Calculated properties

r2SCAN meta-GGA run on La2Ag2Al3 (space group C2/m) finished: colour CIELAB (L*) = 81, colour CIELAB (a*) = -1, colour CIELAB (b*) = 1, colour CIELAB (C*) = 1
r2SCAN+rVV10 run on NdPdScTe3 (space group P21/m) finished: colour CIELAB (L*) = 72, colour CIELAB (a*) = 0.00, colour CIELAB (b*) = 3, colour CIELAB (C*) = 3
r2SCAN meta-GGA run on NbMnB4 (space group P6/mmm) finished: colour CIELAB (L*) = 78, colour CIELAB (a*) = 1, colour CIELAB (b*) = 6, colour CIELAB (C*) = 6
r2SCAN meta-GGA run on Ru2GaGe (space group Fm-3m) finished: colour CIELAB (L*) = 70, colour CIELAB (a*) = -4, colour CIELAB (b*) = -11, colour CIELAB (C*) = 11